orthorhombic MgCoZn [Imma] / r²SCAN (remark: the magnetic order is undecided) / net spin moment 0.37 μ_B/atom
rhombohedral CdAl₂O₄ [R3̄] / r2SCAN0 / net spin moment 0.00 μ_B/atom